According to r²SCAN+rVV10, NiSn17OSe35 (Cm) has a magnetization M of 0.00 μ_B/atom.

At the DFT (PBE) level, La3Ac (Pm-3m) shows an atomic volume of 38.9 Å³/atom.

According to PBEsol, the GaN defect with Δn_C = +1, Δn_O = +1 and Δn_N = −1 (q = +2, config. 170041) has a relative energy (starting structure = 0) of -1.30 eV.

At the r2SCAN meta-GGA level, Pt3Ga3Ge4 (Im-3m) shows a magnetization M of 0.00 μ_B/atom.